Computed values

* InCrS3, sheet: HSEsol EA 4.8 eV